Computed values

## hydroxylated (111)-oriented slab of bixbyite In2O3 with 3.4 bridged OH groups per nm², surface In atom (bonded to 5 O, and to N of the adsorbate; 1.6 Å below the adsorbate-free surface's top heavy atom) beside the adsorbed product of the step O-H* + SiH(NMe2)3 → O-SiH(NMe2)2* + HNMe2, coverage 0.56 × 10¹⁴ cm⁻²
r2SCAN on r2SCAN+rVV10 geometries results
remark: the product may have lower forms
Bader charge on In in the ground state: 1.89 e
Bader charge of In with the core hole (hole charge included): 2.29 e

## single interstitial In atom in a-TiSi, relaxation started from the biggest holes in the network, averaged over sites
r2SCAN meta-GGA results
remark: a learned potential made the glass
net atomic charge of In from Bader analysis, saddle point of the easiest hop: -0.39 e
V_Bader(In) at the lowest-barrier saddle point: 21.3 Å3
In magnetic moment at the saddle point of the easiest hop: 0 μ_B
nearest-neighbor distance of In at the saddle point of the lowest-barrier hop: 2.60 Å